At the PBEsol level, Si: the Si(001) surface with 1 P and 1 H added, structure 26a364 shows an energy relative to the starting structure of -1.38 eV. At the PBEsol level, HfO2: polar orthorhombic HfO2 with 1 N, 1 Ti and 1 H added, and 1 Hf and 2 O removed, in charge state +2, structure 1db7a5 shows an energy relative to the starting structure of 0.10 eV.